vdW-DF2 run on GeSb4S7 (space group P21/m), P substituting for S (site 6 of 7), 1 in 28 finished: largest spin moment on one atom = 0.167 μB
HSE06 run on IrMo5V6 (space group #71) finished: density of states within about 0.4 eV of the Fermi level = 0.442 states/eV per atom
GGA-PBEsol run on InMgPt2 (space group #123), Fe atom occupying a Pt lattice site, 1 in 16 finished: density of states within about 0.4 eV of the Fermi level = 0.337 states/eV per atom, spin polarisation near the Fermi level = -13.46 %, net spin moment of the cell = 1.723 μB, largest spin moment on one atom = 2.200 μB
r²SCAN run on Ni9Ti2Zr (space group #166), (0001) face, 18.7 Å film finished: work function = 4.96 eV
PET-OMAD-S (machine-learned potential) run on B1 MgSe, Bi atom occupying a Mg lattice site, 1 in 16 finished: substitution energy = 2.68 eV
OFR2 run on MoPdTa2 (space group #123), Sc atom occupying a Ta lattice site, 1 in 16 finished: density of states within about 0.4 eV of the Fermi level = 0.787 states/eV per atom
vdW-DF3-opt1 run on BiCsNa2 (space group #166) finished: calculated gap between filled and empty levels = 0.000 eV
LDA run on Ir2Mn2Ni5 (space group #12) finished: net magnetic moment = 0.66 μB/atom
GGA-PBEsol run on Ag2Cu3Pt (space group #47), (1 1 0) face, 8.8 Å film finished: calculated band gap = 0.00 eV
r²SCAN run on Br3Cl3KNa2Y (space group #1) (remark: doubtful) finished: mean electron effective mass = 4.43 m_e
HSE12s run on Mg2AgAlS4 (space group I-42m), (100) surface, 14.2 Å film finished: ionization energy = 6.99 eV
GGA-PBEsol run on Ca3CrN3 (space group Cmcm), (001) surface, 7.5 Å film finished: surface energy = 0.86 J/m2